DFT results

compound & symmetry & theory & remark & net magnetic moment [μB per atom] \\
\hline
Co$_{2}$Fr$_{5}$O$_{7}$ & Cmm2, orthorhombic & r²SCAN+U & the magnetic order is undecided & 0.00 \\
Sr$_{2}$Ba$_{2}$As$_{2}$Te & R$\bar{3}$m, rhombohedral & r²SCAN+rVV10 & - & 0.00 \\
NaFeBO3 & P63/m & r²SCAN+U & - & 0.00 \\
BiCs$_{2}$SbSe$_{4}$ & P2$_{1}$, monoclinic & r²SCAN+rVV10 & - & 0.00 \\
antiperovskite PbCa$_{3}$O & Pm$\bar{3}$m, cubic & DFT (PBE) & - & 0.00 \\
ZrMnRbF$_{7}$ & Cmcm, orthorhombic & DFT (PBE) & - & 0.00 \\
InPd$_{5}$P & P4/mmm, tetragonal & DFT (r2SCAN) & - & 0.00 \\
WNBr3 & P21/m & r²SCAN+rVV10 & - & 0.00 \\
BiAgCa & Pnma, orthorhombic & r²SCAN+rVV10 & - & 0.00 \\
Ru$_{3}$Sb$_{2}$TeS$_{3}$ & Pc, monoclinic & DFT (PBE) & - & 0.00 \\
CdPbS$_{2}$ & R$\bar{3}$m, rhombohedral & DFT (r2SCAN) & - & 0.00 \\
ordered Rb$_{0.5}$Li$_{0.5}$SbO$_{3}$ & P6$_{3}$/mcm, hexagonal & r²SCAN+rVV10 & - & 0.00 \\